First-principles data

With PBEsol, we obtain for ZrNbO4 (P21/m) (on the lattice of ZrTiO4) a mean nearest-neighbor separation of 1.969 Å and an average distance from the Nb site to its 5 nearest neighbors of 1.999 Å.
With PBE, we obtain for Cu6InSn (P4/mmm) (cell parameters taken from Ag6InSn) a mean nearest-neighbor separation of 2.985 Å and an average distance from the Cu site to its 12 nearest neighbors of 3.005 Å.
Calculations on BeHg2 (Amm2) (cell parameters taken from BeZn2) with PBE yield a mean nearest-neighbor separation of 2.449 Å and an average distance from the Hg site to its 12 nearest neighbors of 2.648 Å.
Calculations on HfZr3O8 (Pmm2) ((010) plane strained biaxially by +3%, remaining dimensions unchanged) with PBE yield a mean nearest-neighbor separation of 2.074 Å, a shortest bond length from O to its first coordination sphere of 2.062 Å and a longest O–neighbour distance in the first coordination sphere of 2.098 Å.
With PBEsol, we obtain for beta-Si3N4 (P6_3/m) ((0001) plane strained biaxially by +3.6%, remaining dimensions unchanged) a mean nearest-neighbor separation of 1.771 Å, a shortest bond length from N to its first coordination sphere of 1.768 Å and a longest N–neighbour distance in the first coordination sphere of 1.792 Å.
Calculations on an atomically thin sheet of TaMoTe4 (strained +1% along both in-plane axes) with PBE yield a mean nearest-neighbor separation of 2.766 Å, a thickness between the outermost atoms of 3.738 Å, a shortest bond length from Te to its first coordination sphere of 2.753 Å and a longest Te–neighbour distance in the first coordination sphere of 2.823 Å.
With PBE, we obtain for Fe (I4/mmm) (+4.5% [100]/[001] shear strain) a mean nearest-neighbor separation of 2.419 Å, a shortest bond length from Fe to its first coordination sphere of 2.419 Å and a longest Fe–neighbour distance in the first coordination sphere of 2.552 Å.
With r2SCAN+rVV10, we obtain for SnPd4Te5Se5 (P3m1) (-2.25% uniaxial deformation along [1-100], cell otherwise fixed) a mean nearest-neighbor separation of 2.656 Å, a shortest bond length from Se to its first coordination sphere of 2.544 Å and a longest Se–neighbour distance in the first coordination sphere of 2.581 Å.
With PBE, we obtain for Ge3Si (R-3m) (+3% [11-20]/[1-100] shear strain) a mean nearest-neighbor separation of 2.426 Å, a shortest bond length from Ge to its first coordination sphere of 2.432 Å and a longest Ge–neighbour distance in the first coordination sphere of 2.492 Å.
Calculations on Ga3SbBi2 (P3m1) with PBEsol yield a mean nearest-neighbor separation of 2.693 Å, a cell length a of 4.422 Å, a cell parameter along the c axis of 10.84 Å and an average distance from the Ga site to its 4 nearest neighbors of 2.709 Å.
With PBEsol, we obtain for kesterite Cu2ZnGeSe4 (-3% uniaxial deformation along [110], cell otherwise fixed) a mean nearest-neighbor separation of 2.367 Å, a shortest bond length from Zn to its first coordination sphere of 2.410 Å and a longest Zn–neighbour distance in the first coordination sphere of 2.417 Å.
Calculations on LiBO2 (P21/c) (-2.25% uniaxial strain along [001], other dimensions held) with PBEsol yield a mean nearest-neighbor separation of 1.493 Å, a shortest bond length from O to its first coordination sphere of 1.331 Å and a longest O–neighbour distance in the first coordination sphere of 1.412 Å.
With r2SCAN+rVV10, we obtain for Al2B2N3As (P-6m2) (on the lattice of Al2B2N3P) a mean nearest-neighbor separation of 1.845 Å and an average distance from the As site to its 3 nearest neighbors of 1.845 Å.
With LDA, we obtain for an atomically thin sheet of GeAs2STe3 a mean nearest-neighbor separation of 2.723 Å, a thickness between the outermost atoms of 9.890 Å, a cell length a of 3.901 Å and an average distance from the As site to its 6 nearest neighbors of 2.734 Å.
Calculations on Ge4S7Se (R3m) (cell parameters taken from Sn4S7Se) with PBE yield a mean nearest-neighbor separation of 2.514 Å and an average distance from the Ge site to its 6 nearest neighbors of 2.550 Å.
Calculations on GeSi5C5Sn (P3m1) ((0001) plane strained biaxially by +1%, remaining dimensions unchanged) with PBE yield a mean nearest-neighbor separation of 1.961 Å, a shortest bond length from Ge to its first coordination sphere of 2.306 Å and a longest Ge–neighbour distance in the first coordination sphere of 2.429 Å.
Calculations on rhombohedral BaTiO3 (+3% [0001]/[11-20] shear strain) with PBE yield a mean nearest-neighbor separation of 2.052 Å, a shortest bond length from Ti to its first coordination sphere of 1.849 Å and a longest Ti–neighbour distance in the first coordination sphere of 1.908 Å.
With PBEsol, we obtain for CdZnS2 (P3m1) (cell parameters taken from CdZnSe2) a mean nearest-neighbor separation of 2.481 Å and an average distance from the S site to its 4 nearest neighbors of 2.542 Å.
With PBEsol, we obtain for In5Al2PAs6 (Imm2) ((001) plane strained biaxially by -1.5%, remaining dimensions unchanged) a mean nearest-neighbor separation of 2.532 Å, a shortest bond length from P to its first coordination sphere of 2.531 Å and a longest P–neighbour distance in the first coordination sphere of 2.531 Å.
Calculations on scheelite-type NaReO4 ((001) plane strained biaxially by +3.6%, remaining dimensions unchanged) with PBEsol yield a mean nearest-neighbor separation of 1.881 Å, a shortest bond length from O to its first coordination sphere of 1.752 Å and a longest O–neighbour distance in the first coordination sphere of 1.752 Å.
Calculations on LaLuO3 (P3m1) (+3% biaxial strain in the (0001) plane, other dimensions held) with PBEsol yield a mean nearest-neighbor separation of 2.332 Å, a shortest bond length from Lu to its first coordination sphere of 2.142 Å and a longest Lu–neighbour distance in the first coordination sphere of 2.291 Å.
Calculations on Cs6OBr4 (R-3c) (-2.25% biaxial strain in the (10-10) plane, other dimensions held) with PBEsol yield a mean nearest-neighbor separation of 3.094 Å, a shortest bond length from Cs to its first coordination sphere of 2.826 Å and a longest Cs–neighbour distance in the first coordination sphere of 2.844 Å.
Calculations on Ge5Si (P3m1) ((0001) plane strained biaxially by +2%, remaining dimensions unchanged) with PBEsol yield a mean nearest-neighbor separation of 2.458 Å, a shortest bond length from Si to its first coordination sphere of 2.422 Å and a longest Si–neighbour distance in the first coordination sphere of 2.469 Å.
Calculations on CuAl2O2S2 (Imma) (+1.5% uniaxial deformation along [010], cell otherwise fixed) with PBEsol yield a mean nearest-neighbor separation of 2.027 Å, a shortest bond length from Al to its first coordination sphere of 1.894 Å and a longest Al–neighbour distance in the first coordination sphere of 1.955 Å.